Simulation summary

When O substituting for N (site 2 of 4) in Zr2Ti4NbN7 in R-3m (14.3% O) is calculated with optB88-vdW, the mean density of states in a window of roughly ±0.4 eV centred on EF is 0.444 states/eV per atom.